Calculated properties

1. gaseous Pt(CO)3(CNMe), name: tricarbonyl(methyl isocyanide)platinum: binary-encounter-Bethe (BEB) theory on Hartree-Fock orbitals with an ωB97M-V threshold (remark: not checked against measurements) Maxwellian electron-impact ionization rate coefficient at Te = 2 eV 6.1e-16 m³/s, Maxwellian electron-impact ionization rate coefficient at Te = 3 eV 4e-15 m³/s, Maxwellian electron-impact ionization rate coefficient at Te = 5 eV 2.3e-14 m³/s, Maxwellian electron-impact ionization rate coefficient at Te = 10 eV 1.2e-13 m³/s
2. gaseous MnO2, name: manganese dioxide: binary-encounter-Bethe (BEB) theory on G0W0 levels//ωB97X-D3(BJ) (remark: not checked against measurements) Maxwellian electron-impact ionization rate coefficient at Te = 2 eV 1e-16 m³/s, Maxwellian electron-impact ionization rate coefficient at Te = 3 eV 9.7e-16 m³/s, Maxwellian electron-impact ionization rate coefficient at Te = 5 eV 7.1e-15 m³/s, Maxwellian electron-impact ionization rate coefficient at Te = 10 eV 4e-14 m³/s
3. gaseous PdI2, name: palladium diiodide: binary-encounter-Bethe (BEB) theory on G0W0 levels//ωB97X-D3(BJ) (remark: not checked against measurements) Maxwellian electron-impact ionization rate coefficient at Te = 2 eV 1e-15 m³/s, Maxwellian electron-impact ionization rate coefficient at Te = 3 eV 6.9e-15 m³/s, Maxwellian electron-impact ionization rate coefficient at Te = 5 eV 3.6e-14 m³/s, Maxwellian electron-impact ionization rate coefficient at Te = 10 eV 1.5e-13 m³/s
4. gaseous AlH(NEt2), name: (diethylamido)hydridoaluminium: binary-encounter-Bethe (BEB) theory on G0W0 levels//ωB97X-D3(BJ) (remark: not checked against measurements) Maxwellian electron-impact ionization rate coefficient at Te = 2 eV 8.9e-16 m³/s, Maxwellian electron-impact ionization rate coefficient at Te = 3 eV 5.5e-15 m³/s, Maxwellian electron-impact ionization rate coefficient at Te = 5 eV 3e-14 m³/s, Maxwellian electron-impact ionization rate coefficient at Te = 10 eV 1.4e-13 m³/s
5. gaseous SiMe3(OAc), name: (acetato)trimethylsilane: binary-encounter-Bethe (BEB) theory on G0W0 levels//ωB97X-D3(BJ) (remark: not checked against measurements) Maxwellian electron-impact ionization rate coefficient at Te = 2 eV 2.8e-16 m³/s, Maxwellian electron-impact ionization rate coefficient at Te = 3 eV 2.9e-15 m³/s, Maxwellian electron-impact ionization rate coefficient at Te = 5 eV 2.2e-14 m³/s, Maxwellian electron-impact ionization rate coefficient at Te = 10 eV 1.3e-13 m³/s
6. gaseous TaCl4(NEtMe), name: tetrachloro(ethylmethylamido)tantalum: binary-encounter-Bethe (BEB) theory on G0W0 levels//ωB97X-D3(BJ) (remark: not checked against measurements) Maxwellian electron-impact ionization rate coefficient at Te = 2 eV 5.9e-16 m³/s, Maxwellian electron-impact ionization rate coefficient at Te = 3 eV 5.5e-15 m³/s, Maxwellian electron-impact ionization rate coefficient at Te = 5 eV 3.8e-14 m³/s, Maxwellian electron-impact ionization rate coefficient at Te = 10 eV 2.1e-13 m³/s
7. gaseous SiCl2(NMe2)2, name: dichlorobis(dimethylamino)silane: binary-encounter-Bethe (BEB) theory on G0W0 levels//ωB97X-D3(BJ) (remark: not checked against measurements) Maxwellian electron-impact ionization rate coefficient at Te = 2 eV 6.1e-16 m³/s, Maxwellian electron-impact ionization rate coefficient at Te = 3 eV 5e-15 m³/s, Maxwellian electron-impact ionization rate coefficient at Te = 5 eV 3.4e-14 m³/s, Maxwellian electron-impact ionization rate coefficient at Te = 10 eV 1.8e-13 m³/s
8. gaseous Si(CH2SiMe3)F3, name: trifluoro(trimethylsilylmethyl)silane: binary-encounter-Bethe (BEB) theory on G0W0 levels//ωB97X-D3(BJ) (remark: not checked against measurements) Maxwellian electron-impact ionization rate coefficient at Te = 2 eV 2.3e-16 m³/s, Maxwellian electron-impact ionization rate coefficient at Te = 3 eV 2.5e-15 m³/s, Maxwellian electron-impact ionization rate coefficient at Te = 5 eV 2e-14 m³/s, Maxwellian electron-impact ionization rate coefficient at Te = 10 eV 1.2e-13 m³/s